According to ωB97M-V//r2SCAN+rVV10 with a CCSD(T) cluster correction, the etch step (*O)SiF3 + HF(g) + HF(g) → *OH + HF(g) + SiF4(g) (HF breaking the last Si-O back bond, with a second HF as the proton's relay; once the site has reacted with 2 HF) on hydroxylated α-cristobalite SiO2(101) with 4.9 single silanols per nm² (1.63 nm² cell) (remark: r2SCAN+rVV10 missed its lab check on barriers; a higher saddle may lie on the way; the saddle covers only a later part of the step) has a forward activation barrier starting from the adsorbed reactant of 1.59 eV and an energy of the transition state relative to the isolated reactants of 0.46 eV.

According to r2SCAN+rVV10, the etch step (*Si)2(*SiH)Si• + SF6(g) → (*Si)2(*SiH)SiF + SF5(g) (the dangling bond taking F from SF6) on silicon (100) surface in the 2×1 reconstruction with one hydrogen atom at each end of every dimer (1.18 nm² cell) (remark: this method missed its lab check on barriers; semilocal DFT tends to lower or remove radicals' barriers) has an E(TS) − E(adsorbed reactants) of 0.40 eV, an E(TS) − E(separated reactants) of 0.16 eV, an activation energy of the reverse reaction starting from the adsorbed products of 1.97 eV and a maximum energy increase from any state to any later state along the reaction path, counting desorption of 0.40 eV.

At the rev-vdW-DF2//r2SCAN+rVV10 level, the etch step (*N)2Si(OH)2 + H2O(g) + NH3(g) → (*N)Si(OH)3 + *NH + NH3(g) (H2O breaking the Si-N back bond, with NH3 as the proton's relay; once the site has reacted with 1 H2O; the site also has a dative bond to *NH2) on β-Si3N4(0001) with 6.0 NH2 and 6.0 NH per nm² (1.50 nm² cell) (remark: r2SCAN+rVV10 missed its lab check on barriers; a barrierless path may exist; a higher saddle may lie on the way; a lower path may exist; other bonds change too; the saddle covers only a later part of the step) shows a forward activation barrier starting from the adsorbed reactant of 2.57 eV and an energy of the transition state relative to the isolated reactants of 1.66 eV.

At the HSE06-D3(BJ)//r2SCAN+rVV10 level, the reaction O-H* + SiH2(NEt2)2 → O-SiH2(NEt2)* + HNEt2 (first ligand exchange) on hydroxylated anatase TiO2(001) with 4.7×10¹⁴ cm⁻² terminal OH groups (1.28 nm² cell) (remark: r2SCAN+rVV10 missed its lab check on barriers; a barrierless path may exist; a higher saddle may lie on the way; the saddle covers only a later part of the step) shows a barrier height with respect to the start of the path of 0.12 eV, an apparent activation energy (TS relative to the separated reactants) of -1.02 eV and an energetic span δE, max(E_j − E_i) with state j after state i, desorption included of 0.46 eV.